Computed values

crystal; system; functional; remark; result
non-crystalline In-Ga oxide of metal composition In:Ga = 2:1; "In atom (with a share of the trapped electrons; neighbours O at 2.17, 2.21, 2.23, 2.34 and 2.37 Å; nearest metal Ga at 3.08 Å; 1.86 Å from the defect) at an O vacancy (charge 0; the missing O was bonded to 2 In and 1 Ga; nearest metals Ga at 1.5 Å, In at 1.9 Å, In at 2.4 Å, In at 3.2 Å and Ga at 3.3 Å)"; LAK on r²SCAN geometries; "such values missed their lab check, which had only other elements; a learned potential made the glass"; "quadrupole coupling C_Q of ¹¹⁵In 116 MHz; field-gradient asymmetry η 0.44"
α-cristobalite SiO2(101) with a single-silanol density of 4.9 nm⁻²; band of the O-H stretch of OH bonded to Si (one mode per cell) at the reacting site before the step O-MoOCl3* + H → O-MoOCl2* + HCl (earlier: MoOCl4 binds at O-H and loses Cl as HCl), A_cell = 1.6 nm²; DFT (PBEsol); "not checked against measurements; rough, from few k-points"; infrared intensity (per cell, summed over both in-plane directions) 160 km/mol